Calculated properties

bare Ru(0001) surface, reaction Ru(PhEt)(Et-chd) → Ru(PhEt)* + Et-chd* (Ru(PhEt)(Et-chd) = (1-ethyl-1,4-cyclohexadiene)(ethylbenzene)ruthenium) at a full inhibitor layer of trimethoxy(propyl)silane (bound by Si(nPr)(OMe)3 → SiC6H15O3* + ½ H2; 1.9 per nm²), less one molecule per cell,, surface cell area 1.57 nm²; optB88-vdW//r²SCAN+rVV10 (remark: not checked against measurements); final-state energy with products adsorbed, relative to reactants at infinite separation -2.78 eV
interstitial Ru in amorphous TaB2, initial guess: largest voids, structure relaxed, mean across sites; RPBE on r²SCAN geometries (remark: the same calculation in r2SCAN missed its lab check; a learned potential made the glass; single hops understate the barrier to diffusion); lowest barrier for a single hop 1.73 eV; solution energy at the saddle point of the lowest-barrier hop, relative to bulk Ru 1.94 eV